First-principles data

- Ba2 Ca1 O12 Sr1 Ti4 (I4mm): r2SCAN (remark: doubtful: the cell and its end members may not have kept one structure) energy relative to the composition-weighted average of BaSrTi₂O₆ and BaCaTi₂O₆ in their P4mm forms 0.888 meV/atom